When the neutral point defect V(Zr) in Ti2ZrN3 (I4/mmm, No. 139) (30-atom cell) is calculated with DFT-r2SCAN, the density of states within about 0.4 eV of the Fermi level is 0.330 states/eV per atom.
We ran HSE06@PBE on a (100)-oriented ordered Cs0.5K0.5HF2 surface (I422, No. 97) (8.9 Å film) (remark: doubtful: the cells may differ in a second way, such as a distortion that only some of them made, so their differences needn't come from the stated change) and found that its ionization potential is 9.3 eV.
We ran DFT-r2SCAN on the (11-20) surface of AlTaCSi (R3m) (7.6 Å film) and found that its density of states within about 0.2 eV of the Fermi level is 0.183 states/eV per atom.
When the point defect Li(Fe) in FeCu2GeS4 (Fmm2, No. 42) (1 in 4) is calculated with DFT-PBE (remark: doubtful: the moment doesn't fit the electron count, so bands are partly filled on this k-mesh), the net spin moment of the cell is 3.639 μB and the largest spin moment on one atom is 3.070 μB.